Q: What does r2SCAN+rVV10 give for the (001) surface of tetragonal YC2 (I4/mmm) (12.3 Å film)?
A: The electronic DOS in a window of about ±0.2 eV centered on the Fermi energy is 0.272 states/eV per atom.

Task: estimate the DFT (r2SCAN) result for the (001) La3IrPt surface (C2/m, monoclinic) (film 9.4 angstroms in thickness).
Answer: electronic DOS in a window of about ±0.2 eV centered on the Fermi energy 0.737 states/eV per atom

Task: estimate the DFT (r2SCAN) result for the (100) Ag3In surface (I4/mmm, tetragonal) (film 4.2 angstroms in thickness) (remark: doubtful).
Answer: electronic DOS in a window of about ±0.2 eV centered on the Fermi energy 0.285 states/eV per atom

Task: estimate the TM result for the (100) surface of Sc2Zn (I4/mmm) (9.8 Å film).
Answer: electronic DOS in a window of about ±0.2 eV centered on the Fermi energy 1.320 states/eV per atom